Computed values

formula	symmetry	theory	result
Pd₅AuSn₂	Pbam	DFT (r2SCAN)	modulus of rigidity 48 GPa; Young's modulus E 130 GPa
Ga3AlP4	P-43m	DFT (r2SCAN)	mass density 3.68 g cm⁻³; ΔE vs. competing phases 3 meV/atom; E_coh per atom 3.79 eV/atom